| compound | space group | theory | magnetic moment [μB per atom] |
|---|---|---|---|
| Pd5Co3 | P4/mmm, #123 | r2SCAN+rVV10 | 1.0 |